DFT results

crystal & symmetry & case & method & remark & N(E) within ~0.4 eV of E$_{F}$ [states/eV per atom] \\
\hline
Nb$_{2}$PtRh$_{5}$ & No. 123 & well-separated dopants & AM05 & doubtful: the average over energy may be far from the value at the Fermi level itself, and can even change the other way & 0.608 \\
NbRh & P4/mmm & - & AM05 & - & 0.825 \\